At the PET-OMAD-S (machine-learned potential) level, ZrSc$_{7}$Sb$_{4}$ (I$\bar{4}$2m) shows a shear modulus (Hill average) of 38.41 GPa, a Young's modulus (Hill average) of 98.56 GPa, a highest zone-centre vibration of the computed cell of 284.2 cm⁻¹, an energy of mixing from Sc2Sb and Zr2Sb in the P4/nmm structure of -5.391 meV/atom, a Poisson's ratio (Hill average) of 0.283 and a longitudinal speed of sound in a polycrystal of 4.790 km/s. According to SevenNet-0 (machine-learned potential), Tl4AsBi3 (P-43m) has a shear modulus (Hill average) of 7.76 GPa, a Young's modulus (Hill average) of 21.74 GPa, an elastic constant C11 of 44.72 GPa, an elastic constant C12 of 32.07 GPa, an elastic constant C44 of 8.90 GPa and a Poisson's ratio (Hill average) of 0.400. At the DFT-PBEsol level, Sr$_{2}$ZnNBi (P2$_{1}$/m) shows a shear modulus (Hill average) of 28.41 GPa, a Young's modulus (Hill average) of 70.63 GPa, a Poisson's ratio (Hill average) of 0.243, a longitudinal speed of sound in a polycrystal of 3.696 km/s, a transverse speed of sound in a polycrystal of 2.153 km/s and an elastic Debye temperature of 242.8 K. According to PET-OMAD-S (machine-learned potential), ordered Pd$_{2}$Ag$_{2}$Al$_{0.5}$Ga$_{0.5}$ (Cmmm) has a shear modulus (Hill average) of 45.09 GPa, a Young's modulus (Hill average) of 122.0 GPa, a highest zone-centre vibration of the computed cell of 300.2 cm⁻¹, an energy of mixing from Pd2Ag2Al and Pd2Ag2Ga in the I4/mmm structure of -0.715 meV/atom, a Poisson's ratio (Hill average) of 0.353 and a longitudinal speed of sound in a polycrystal of 4.353 km/s. At the EAM (force field) level, Ti$_{3}$Mo$_{3}$PdAl (R3) shows a shear modulus (Hill average) of 61.67 GPa, a Young's modulus (Hill average) of 164.2 GPa, an elastic constant C11 of 230.8 GPa, an elastic constant C12 of 107.9 GPa, an elastic constant C13 of 136.5 GPa and an elastic constant C33 of 236.6 GPa. According to MACE-MPA-0 (machine-learned potential), V$_{4}$Rh (C2/m) has a shear modulus (Hill average) of 71.16 GPa, a Young's modulus (Hill average) of 191.6 GPa, a Poisson's ratio (Hill average) of 0.346, a longitudinal speed of sound in a polycrystal of 6.363 km/s, a transverse speed of sound in a polycrystal of 3.087 km/s and an elastic Debye temperature of 432.2 K. According to DFT-PBEsol, HfPb2GeO8 (Cmm2) has a shear modulus (Hill average) of 75.70 GPa, a Young's modulus (Hill average) of 198.6 GPa, a Poisson's ratio (Hill average) of 0.312, a longitudinal speed of sound in a polycrystal of 5.601 km/s and a transverse speed of sound in a polycrystal of 2.929 km/s. At the DFT-PBEsol level, RbScGeBr6 (P312) shows a shear modulus (Hill average) of 4.93 GPa, a Young's modulus (Hill average) of 13.17 GPa, an elastic constant C11 of 27.25 GPa, an elastic constant C12 of 15.49 GPa and an elastic constant C13 of 9.68 GPa. According to PET-OMAD-S (machine-learned potential), Tl4As3Bi (Amm2) has a shear modulus (Hill average) of 13.67 GPa, a Young's modulus (Hill average) of 36.74 GPa, a Poisson's ratio (Hill average) of 0.344, a longitudinal speed of sound in a polycrystal of 2.687 km/s, a transverse speed of sound in a polycrystal of 1.311 km/s and an elastic Debye temperature of 137.2 K. According to PET-MAD-S 1.6 (machine-learned potential), RbIF$_{6}$ (R$\bar{3}$m) has a shear modulus (Hill average) of 10.32 GPa, a Young's modulus (Hill average) of 25.88 GPa, an elastic constant C11 of 40.12 GPa, an elastic constant C12 of 13.57 GPa, an elastic constant C13 of 4.55 GPa and an elastic constant C33 of 34.28 GPa. At the DFT-PBEsol level, Ag$_{2}$SrGeCl$_{6}$ (R3) shows a shear modulus (Hill average) of 6.48 GPa, a Young's modulus (Hill average) of 18.35 GPa, an elastic constant C11 of 44.55 GPa, an elastic constant C12 of 32.44 GPa and an elastic constant C13 of 32.14 GPa. According to PET-OMAD-S (machine-learned potential), RbNa$_{2}$Sc$_{3}$S$_{6}$ (Cm) has a shear modulus (Hill average) of 26.25 GPa, a Young's modulus (Hill average) of 67.13 GPa, a Poisson's ratio (Hill average) of 0.279, a longitudinal speed of sound in a polycrystal of 5.384 km/s, a transverse speed of sound in a polycrystal of 2.981 km/s and an elastic Debye temperature of 355.6 K. According to PET-MAD-S 1.6 (machine-learned potential), Mg3RhAg2 (P4/mmm) has a shear modulus (Hill average) of 42.04 GPa, a Young's modulus (Hill average) of 106.9 GPa, an elastic constant C11 of 124.4 GPa, an elastic constant C12 of 55.15 GPa, an elastic constant C13 of 63.79 GPa and an elastic constant C33 of 91.39 GPa. According to SevenNet-l3i5 (machine-learned potential), CrRu2In (R-3m) (remark: not the ground state) has a shear modulus (Hill average) of 39.07 GPa, a Young's modulus (Hill average) of 110.0 GPa, a highest zone-centre vibration of the computed cell of 222.9 cm⁻¹, a Poisson's ratio (Hill average) of 0.407, a longitudinal speed of sound in a polycrystal of 4.968 km/s and a transverse speed of sound in a polycrystal of 1.966 km/s. At the DFT-PBEsol level, NaSrP (R-3m) shows a shear modulus (Hill average) of 18.51 GPa, a Young's modulus (Hill average) of 46.91 GPa, an elastic constant C11 of 60.62 GPa, an elastic constant C12 of 19.39 GPa and an elastic constant C13 of 21.56 GPa. At the MACE-MPA-0 (machine-learned potential) level, Hg4SSe3 (Cm) shows a shear modulus (Hill average) of 12.40 GPa, a Young's modulus (Hill average) of 33.80 GPa, a Poisson's ratio (Hill average) of 0.363, a longitudinal speed of sound in a polycrystal of 2.793 km/s, a transverse speed of sound in a polycrystal of 1.295 km/s and an elastic Debye temperature of 139.6 K. At the PET-OMat-S (machine-learned potential) level, InGa2Al2As5 (Cm) shows a shear modulus (Hill average) of 34.98 GPa, a Young's modulus (Hill average) of 87.84 GPa, a Poisson's ratio (Hill average) of 0.256, a Vickers hardness (empirical estimate) of 5.282 GPa, a longitudinal speed of sound in a polycrystal of 4.823 km/s and a transverse speed of sound in a polycrystal of 2.763 km/s. According to PET-OMat-S (machine-learned potential), SbRuF6 (R-3) has a shear modulus (Hill average) of 15.29 GPa, a Young's modulus (Hill average) of 35.27 GPa, an elastic constant C11 of 33.53 GPa, an elastic constant C12 of -3.71 GPa, an elastic constant C13 of 16.89 GPa and an elastic constant C33 of 45.59 GPa. According to MACE-MPA-0+D3(BJ) (machine-learned potential), ordered Mg$_{0.4}$Zn$_{0.6}$Se$_{0.6}$Te$_{0.4}$ (Cm) has a shear modulus (Hill average) of 18.38 GPa, a Young's modulus (Hill average) of 49.22 GPa, a Poisson's ratio (Hill average) of 0.339, a longitudinal speed of sound in a polycrystal of 4.032 km/s, a transverse speed of sound in a polycrystal of 1.991 km/s and an elastic Debye temperature of 223.5 K. At the DFT-PBEsol level, ordered PbSe$_{0.5}$S$_{0.5}$ (C2/m) shows a shear modulus (Hill average) of 31.19 GPa, a Young's modulus (Hill average) of 79.05 GPa, a highest zone-centre vibration of the computed cell of 202.8 cm⁻¹, a Poisson's ratio (Hill average) of 0.267, a longitudinal speed of sound in a polycrystal of 3.488 km/s and a transverse speed of sound in a polycrystal of 1.966 km/s. According to PET-MAD-S 1.6 (machine-learned potential), ZnIn$_{3}$PTeSe$_{3}$ (P1) has a shear modulus (Hill average) of 20.54 GPa, a Young's modulus (Hill average) of 51.36 GPa, a highest zone-centre vibration of the computed cell of 324.0 cm⁻¹, an energy of mixing from ZnIn3PTe4 and ZnIn3PSe4 in the P1 structure of 5.068 meV/atom, a Poisson's ratio (Hill average) of 0.250 and a longitudinal speed of sound in a polycrystal of 3.434 km/s. At the DFT-r2SCAN level, ordered Ba$_{0.5}$Ca$_{0.5}$Te (R$\bar{3}$m) shows a shear modulus (Hill average) of 20.88 GPa, a Young's modulus (Hill average) of 52.25 GPa, an elastic constant C11 of 60.07 GPa, an elastic constant C12 of 19.25 GPa and an elastic constant C13 of 24.74 GPa. At the DFT-PBEsol level, Ba$_{2}$Sb$_{2}$O$_{5}$ (P2$_{1}$/c) shows a shear modulus (Hill average) of 28.08 GPa, a Young's modulus (Hill average) of 72.87 GPa, a highest zone-centre vibration of the computed cell of 627.8 cm⁻¹, a Poisson's ratio (Hill average) of 0.297, a longitudinal speed of sound in a polycrystal of 3.914 km/s and a transverse speed of sound in a polycrystal of 2.102 km/s. According to EAM (force field), Mo$_{2}$Co (I4/mcm) has a shear modulus (Hill average) of 126.9 GPa, a Young's modulus (Hill average) of 326.1 GPa, an elastic constant C11 of 415.5 GPa, an elastic constant C12 of 192.5 GPa, an elastic constant C13 of 169.6 GPa and an elastic constant C33 of 380.1 GPa.